Calculated properties

compound; space group; system; theory; remark; energy of the highest saddle above the substitutional guest [eV]
Ta; P4₂/mnm; migration of the lithium interstitial; RPBE on r2SCAN geometries; the same calculation in r2SCAN missed its lab check; 2.21
W; Pm-3n; migration of the lithium interstitial; RPBE on r2SCAN geometries; the same calculation in r2SCAN missed its lab check; 3.57